Ag₂HgSnTe₂S₂ (Fmm2, #42)
functional: r²SCAN + spin-orbit coupling
remark: The undoped crystal's own electrons and holes change the coefficient by 10 μV/K or more up to 10¹⁹ per cm³ at 300 K, up to 10²⁰ at 600 K and up to 10²⁰ at 900 K, and the second set's often at heavier doping and lower temperature too. Those values, of which some even have their sign reversed, hang on the overlap, and on giving electrons and holes the same relaxation time. r2SCAN can close a real gap. HSE06 gives these bands a gap of 0.29 eV
undoped carriers of each sign (300 K): 3.8e+18 per cm³
undoped carriers of each sign (600 K): 1.5e+19 per cm³
undoped carriers of each sign (900 K): 3.9e+19 per cm³

In2Te3 (I41md)
functional: HSE06 + spin-orbit coupling
undoped carriers of each sign (900 K): 2.5e+15 per cm³

TeSe₂ (P3̄m1, #164)
functional: HSE06 + spin-orbit coupling
undoped carriers of each sign (300 K): 1.4e+17 per cm³
undoped carriers of each sign (600 K): 2.7e+18 per cm³
undoped carriers of each sign (900 K): 1.1e+19 per cm³

ordered Mg₀.₂Cd₀.₈Te (R3m, #160)
functional: r²SCAN + spin-orbit coupling
undoped carriers of each sign (600 K): 1.3e+14 per cm³
undoped carriers of each sign (900 K): 1.2e+16 per cm³

HgInPSe (R3m)
functional: HSE06 + spin-orbit coupling
undoped carriers of each sign (300 K): 3.5e+13 per cm³
undoped carriers of each sign (600 K): 2.8e+16 per cm³
undoped carriers of each sign (900 K): 3.8e+17 per cm³

Ba₄O₃ (P4̄3m, #215)
functional: r²SCAN + spin-orbit coupling
remark: The undoped crystal's own electrons and holes change the coefficient by 10 μV/K or more up to 10¹⁸ per cm³ at 300 K, up to 10¹⁹ at 600 K and up to 10²⁰ at 900 K, and the second set's often at heavier doping and lower temperature too. Those values, of which some even have their sign reversed, hang on the gap, and on giving electrons and holes the same relaxation time. r2SCAN usually makes a gap too narrow. HSE06 gives these bands a gap of 0.46 eV
undoped carriers of each sign (300 K): 9.8e+16 per cm³
undoped carriers of each sign (600 K): 7.1e+18 per cm³
undoped carriers of each sign (900 K): 4e+19 per cm³

Ba₃Sn₂ (P4₃2₁2, #96)
functional: r²SCAN + spin-orbit coupling
remark: The undoped crystal's own electrons and holes change the coefficient by 10 μV/K or more up to 10¹⁹ per cm³ at 600 K and up to 10²⁰ at 900 K, and the second set's often at heavier doping and lower temperature too. Those values, of which some even have their sign reversed, hang on the gap, and on giving electrons and holes the same relaxation time. r2SCAN usually makes a gap too narrow. HSE06 gives these bands a gap of 0.71 eV
undoped carriers of each sign (300 K): 1.2e+15 per cm³
undoped carriers of each sign (600 K): 1.6e+18 per cm³
undoped carriers of each sign (900 K): 2.2e+19 per cm³

BaCaMgP₂ (Cmc2₁, #36)
functional: r²SCAN + spin-orbit coupling
remark: The undoped crystal's own electrons and holes change the coefficient by 10 μV/K or more up to 10¹⁸ per cm³ at 900 K, and the second set's often at heavier doping and lower temperature too. Those values hang on the gap, and on giving electrons and holes the same relaxation time. r2SCAN usually makes a gap too narrow. HSE06 gives these bands a gap of 1.38 eV
undoped carriers of each sign (600 K): 1.2e+15 per cm³
undoped carriers of each sign (900 K): 8e+16 per cm³

α-TiNBr
functional: r²SCAN + spin-orbit coupling
remark: The undoped crystal's own electrons and holes change the coefficient by 10 μV/K or more up to 10¹⁸ per cm³ at 900 K, and the second set's often at heavier doping and lower temperature too. Those values hang on the gap, and on giving electrons and holes the same relaxation time. r2SCAN usually makes a gap too narrow. HSE06 gives these bands a gap of 1.61 eV
undoped carriers of each sign (600 K): 1.2e+16 per cm³
undoped carriers of each sign (900 K): 3.6e+17 per cm³

Ba₂GaSbO (P2₁/m, #11)
functional: r²SCAN + spin-orbit coupling
remark: The undoped crystal's own electrons and holes change the coefficient by 10 μV/K or more up to 10¹⁹ per cm³ at 600 K and up to 10²⁰ at 900 K, and the second set's often at heavier doping and lower temperature too. Those values, of which some even have their sign reversed, hang on the gap, and on giving electrons and holes the same relaxation time. r2SCAN usually makes a gap too narrow. HSE06 gives these bands a gap of 0.51 eV
undoped carriers of each sign (300 K): 1.3e+16 per cm³
undoped carriers of each sign (600 K): 1.2e+18 per cm³
undoped carriers of each sign (900 K): 8.2e+18 per cm³

ZrSnTe₄ (Cmc2₁, #36)
functional: HSE06 + spin-orbit coupling
undoped carriers of each sign (300 K): 6.8e+14 per cm³
undoped carriers of each sign (600 K): 2.9e+17 per cm³
undoped carriers of each sign (900 K): 3.1e+18 per cm³

Cu₂ScGaO₄ (P3̄m1, #164)
functional: r²SCAN + spin-orbit coupling
remark: The undoped crystal's own electrons and holes change the coefficient by 10 μV/K or more up to 10¹⁸ per cm³ at 900 K, and the second set's often at heavier doping and lower temperature too. Those values hang on the gap, and on giving electrons and holes the same relaxation time. r2SCAN usually makes a gap too narrow. HSE06 gives these bands a gap of 2.50 eV
undoped carriers of each sign (900 K): 6.5e+16 per cm³

BaYCuTe₃ (Cmcm, #63)
functional: HSE06 + spin-orbit coupling
undoped carriers of each sign (600 K): 3.9e+15 per cm³
undoped carriers of each sign (900 K): 1.5e+17 per cm³

La₆BO₆N₃ (Cmcm, #63)
functional: r²SCAN + spin-orbit coupling
remark: The undoped crystal's own electrons and holes change the coefficient by 10 μV/K or more up to 10¹⁸ per cm³ at 900 K, and the second set's often at heavier doping and lower temperature too. Those values hang on the gap, and on giving electrons and holes the same relaxation time. r2SCAN usually makes a gap too narrow. HSE06 gives these bands a gap of 2.02 eV
undoped carriers of each sign (900 K): 4.5e+16 per cm³

AsSe₂ (C2, #5)
functional: r²SCAN + spin-orbit coupling
undoped carriers of each sign (600 K): 6.7e+14 per cm³
undoped carriers of each sign (900 K): 8.3e+16 per cm³

monoclinic BaBiO3 (C2/m)
functional: HSE06 + spin-orbit coupling
undoped carriers of each sign (600 K): 2.4e+17 per cm³
undoped carriers of each sign (900 K): 3e+18 per cm³